With r²SCAN+U+rVV10, we obtain for α-CoC₂O₄·2H₂O an electron band mass of 4.90 m_0.
Calculations on Rb5Np2F12 (C2/m) with r2SCAN yield a volume of 20 A^3/atom.
Calculations on the V-Ni-Pt compound VNiPt (Pmmm) with r2SCAN yield a bandgap calculated with spin–orbit coupling (SOC) of 0.00 eV.
With r2SCAN, we obtain for the Zr-Rh-Cu compound Zr₂Rh₃Cu (P3̄m1) a ρλ figure of merit along the worst transport axis of 22.2 ×10⁻¹⁶ Ω m².
Calculations on the Pt-Al compound PtAl (C2/m) with r2SCAN yield an ε_2^inter(3 eV) of 14 and an ε_2^inter(5 eV) of 9.4.
Calculations on the barium copper antimonide BaCuSb (I4₁md) with r²SCAN+rVV10 shifted to the HSE06 gap yield a calculated onset–gap separation (E_onset − E_gap) of 0.19 eV, an energy at which direct absorption first reaches 10 per micrometre of 1.66 eV, a direct optical absorption coefficient α at λ = 589 nm of 36 per μm and an ideal PCE at 0.5 μm absorber thickness (direct transitions only) of 21.8 %.
With HSE06, we obtain for Sc₂OCl₃ (C2/m) a calculated minimum direct energy gap of 1.44 eV and a bandgap calculated with spin–orbit coupling (SOC) of 1.44 eV.
Calculations on Sr2RhPd3Ga4 (P-4m2) with r2SCAN yield a hyperbolic window width of 0.00 eV and a mean ε2 over 800–2500 nm (interband only, no Drude term) of 49.
Calculations on Cs₆Br₅Cl (C2/m) with r²SCAN+rVV10 yield a number of 5p electrons per cesium atom in filled states of 6.0, a barycentre of the filled part of the Cs 5p band referenced to the valence band edge E_v of -6.21 eV, a number of 4p electrons per bromine atom in filled states of 5.8, a barycentre of the filled part of the Br 4p band referenced to the valence band edge E_v of -0.25 eV, a number of 3p electrons per chlorine atom in filled states of 5.8 and a barycentre of the filled part of the Cl 3p band referenced to the valence band edge E_v of -0.62 eV.
Calculations on the silver palladium selenide Ag₅PdSe₅ (C2/m) with r2SCAN yield an average Bader volume of Ag of 20.4 Å³, an average Bader volume of Pd of 16.0 Å³ and an average Bader volume of Se of 23.1 Å³.
With r2SCAN, we obtain for the potassium copper hydride KCu₂H₃ (Cmcm) an average Bader volume of K of 22.7 Å³, an average Bader volume of Cu of 16.6 Å³ and an average Bader volume of H of 10.2 Å³.
With r²SCAN+U, we obtain for MnFe₂P₃O₁₂ (C2/c) a b-axis electron effective mass of 9.6 m_0 and an effective electron mass at 3° to the a direction of 16 m_0.
With r2SCAN, we obtain for the La-Zn-Ga compound La₆Zn₅Ga (Cmmm) an ε_2^inter(3 eV) of 8.3 and an ε_2^inter(5 eV) of 6.3.
With r2SCAN, we obtain for the sodium strontium tantalum sulfide Na₃Sr₂TaS₆ (C2/m) a mean Bader charge on sodium atoms of 0.87 e, a mean Bader charge on strontium atoms of 1.51 e, a mean Bader charge on tantalum atoms of 2.31 e and a mean Bader charge on sulfur atoms of -1.32 e.
With r²SCAN+rVV10, we obtain for the rubidium mercury indium iodide RbHgInI₂ (C2/m) a calculated minimum direct energy gap of 1.83 eV and a bandgap calculated with spin–orbit coupling (SOC) of 1.56 eV.
Calculations on the Mg-Zr-Co compound Mg₃ZrCo₈ (R3m) with r2SCAN yield a mean Bader charge on magnesium atoms of 1.57 e, a mean Bader charge on zirconium atoms of 1.42 e and a mean Bader charge on cobalt atoms of -0.77 e.
With r2SCAN, we obtain for the Co-Rh compound CoRh₃ (P6̄m2) an average Bader volume of Co of 10.7 Å³ and an average Bader volume of Rh of 14.0 Å³.
With r²SCAN+rVV10, we obtain for K₈OBr₃Cl₃ (R3̄m) an energy above the convex hull of 22 meV atom⁻¹, a cohesive energy of 3.17 eV/atom and a ρ of 2.21 g cm⁻³.
With r²SCAN+rVV10, we obtain for ammonium sulphate (Pnma) a b-axis electron effective mass of 0.51 m_0, an electron effective mass m_e* along the c direction of 0.52 m_0 and an electron mass parallel to the a-axis of 0.53 m_0.
Calculations on the Co-In-Sn compound CoInSn₄ (C2/c) with r2SCAN yield a mean Bader charge on cobalt atoms of -0.41 e, a mean Bader charge on indium atoms of 0.17 e and a mean Bader charge on tin atoms of 0.06 e.
With r²SCAN+rVV10, we obtain for C₃H₈Cl₅N₂NaO₂Os (P1̄) a size of the spin moment per osmium atom with spin-orbit interaction included of 0.89 μ_B.
Calculations on Ba2ThRuO6 (C2/m) with r2SCAN yield a maximum spin moment within an atomic sphere of 1.13 μ_B.
With r²SCAN+rVV10 shifted to the HSE06 gap, we obtain for KRbSiS₃ (C2/m) an energy at which direct absorption first reaches 1 per micrometre of 4.42 eV, a calculated onset–gap separation (E_onset − E_gap) of 0.58 eV, an energy at which direct absorption first reaches 10 per micrometre of 4.97 eV, a direct optical absorption coefficient α at λ = 589 nm of 0.00 per μm and an ideal PCE at 0.5 μm absorber thickness (direct transitions only) of 0.0 %.
Calculations on Zr2Pt3Al5 (Cmc21) with r2SCAN yield a mean Bader charge on zirconium atoms of 1.59 e, a mean Bader charge on platinum atoms of -3.83 e and a mean Bader charge on aluminum atoms of 1.66 e.